Calculated properties

Calculations on S trapped at a vacancy of Al in IrAl (Pm-3m) (S next to 6 Ir and 2 Al) with DFT-r2SCAN (remark: the real crystal is probably full of vacancies, unlike this ideal one) yield a nearest S–Ir separation of 2.31 Å, a nearest S–Al separation of 2.52 Å and an off-centre distance of sulfur from the closest ideal aluminum site (vacated) of 0.59 Å.
Calculations on S solute at the Σ9 (221)[1-10] STGB in fcc Ir (substituting for Ir, 2.25 solute atoms per nm²) with DFT-r2SCAN yield a shortest S-Ir contact of 2.27 Å, a Bader partial charge on the S solute of -0.19 e and a grain boundary expansion relative to the clean boundary, measured along the boundary normal of 0.03 Å.